Be2SnSiSbAs3 (#1) / PBEsol / bulk modulus K: 68 GPa
BaMnPtO6 (#149) / CHGNet 0.3.0 (machine-learned potential) / bulk modulus K: 69 GPa
Ta5W4Al (#123) / EAM (force field) / bulk modulus K: 202 GPa
Fe9Ge (#12) / MACE-MPA-0 (machine-learned potential) / bulk modulus K: 196 GPa
BaCuAs (#109) / PET-OMat-S+D3(BJ) (machine-learned potential) / bulk modulus K: 55 GPa
TaAuAg (#129) / PET-MAD-S 1.6 (machine-learned potential) / bulk modulus K: 128 GPa
TaRuCoGa (#216) / SevenNet-0 (machine-learned potential) / bulk modulus K: 214 GPa
LiRhS2 (#164) / PBEsol / bulk modulus K: 75 GPa
Y3Mg2Ga (#12) / SevenNet-l3i5 (machine-learned potential) / bulk modulus K: 48 GPa
ScCuAgAl3 (#194) / PET-OMAD-S (machine-learned potential) / bulk modulus K: 100 GPa
SrCa3Pt2Pd (#160) / r2SCAN / bulk modulus K: 52 GPa
Ga5P3As2 (#44) / PBEsol / bulk modulus K: 78 GPa
FeIr8 (#139) / MACE-MPA-0 (machine-learned potential) / bulk modulus K: 384 GPa
MoFe4 (#87) / PBEsol / bulk modulus K: 231 GPa
Sr3Ca3Sn2Si (P-62c) / PET-MAD-S 1.6 (machine-learned potential) / bulk modulus K: 32 GPa
SrIn2Ge2O8 (P-3) / MACE-MPA-0 (machine-learned potential) / bulk modulus K: 71 GPa
HgMoIr2 (#123) / HSE06 / bulk modulus K: 238 GPa
LaCe3Co2Ni2N2 (Fmmm) / SevenNet-l3i5 (machine-learned potential) / bulk modulus K: 107 GPa
Y8SnSb3Te4 (#166) / PBEsol / bulk modulus K: 64 GPa
Ti3VZnAlC2 (Cm) / MACE-MPA-0 (machine-learned potential) / bulk modulus K: 141 GPa
Na2Li2PbSb2 (R-3m) / PET-MAD-S 1.6+D3(BJ) (machine-learned potential) / bulk modulus K: 30 GPa
antiperovskite Sr3SnO (#221) / PBEsol / bulk modulus K: 49 GPa
V3Cr5 (#229) / MACE-MPA-0 (machine-learned potential) / bulk modulus K: 241 GPa
RhCo2Ni (#99) / SevenNet-l3i5 (machine-learned potential) / bulk modulus K: 220 GPa